Calculated properties

With optB88-vdW, we obtain for the (101) surface plane of V3Mo2Ru (space group No. 123) (11.4 Å film) (remark: doubtful: it includes the strain energy of another functional's geometry) a surface energy of 3.10 J/m2.

With r2SCAN, we obtain for a neutral Si-site vacancy (VSi) (site 2 of 2) in SrLaRu2Si2 (space group No. 99) (24-atom cell) a density of states within about 0.4 eV of the Fermi level of 0.558 states/eV per atom.

Calculations on GdP5 (space group No. 11) with HSE06 yield a largest spin moment on one atom of 7.063 μB.

With PBEsol, we obtain for Hf-site Na (NaHf) (4-fold site) in Hf3Ge2 (space group No. 127) (1 in 18) a substitution energy of 2.31 eV.

Calculations on the (11-20) surface plane of Cs2PdTeO6 (space group No. 164) (6.4 Å film) with vdW-DF2 yield a computed band gap of 2.22 eV.

Calculations on the (100) surface plane of InGaNSb (space group No. 31) (9.6 Å film) with r2SCAN yield a mean distance to the nearest neighbour of 2.142 Å, a distance between the film's outermost nuclei of 8.977 Å and a shortest distance between two atoms of 1.838 Å.

With HSE06, we obtain for a neutral Ir-site vacancy (VIr) in LaIrCu (space group No. 12) (36-atom cell) a density of states within about 0.4 eV of the Fermi level of 0.398 states/eV per atom.

Calculations on a neutral Hf-on-Zn antisite in Hf4ZnInN2 (space group P-6m2) (32-atom cell, from the pure elements) with PBEsol yield a formation energy of 1.06 eV.